## slab model of the orthorhombic Pbcn Hf0.5Zr0.5O2 (010) surface (free-standing, 6 cation layers), indexed on a 4.9 × 5.7 × 5.2 Å cell, Hf and Zr in alternate planes, with 1 H2O taken up on each face per 26 Å² cell
r2SCAN+rVV10 results
remark: not checked against measurements; it may have no barrier to the lower form; sensitive to the arrangement of H; only metastable
mean bond length of OH bound to 2 cations (at the face with the lower vacuum level): 2.13 Å
mean Bader charge of OH bound to 2 cations (at the face with the lower vacuum level): -0.68 e